Calculated properties

r2SCAN meta-GGA gives the (102) face of BaPbTi2O6 (barium lead titanium oxide) in Amm2, no. 38 a surface energy γ of 1.07 J/m2.

r2SCAN meta-GGA predicts that the (102) surface of Pr2ErSi2 in P4/mbm has a surface energy γ of 1.36 J/m2.

r2SCAN+rVV10 predicts that the (10-1) face of CaLa2Te4 (calcium lanthanum telluride) in P2/m, no. 10 has a surface energy γ of 0.48 J/m2.

r2SCAN meta-GGA gives the (041) face of CsLaZnTe3 (cesium lanthanum zinc telluride) in Cmcm, no. 63 a surface energy γ of 0.27 J/m2.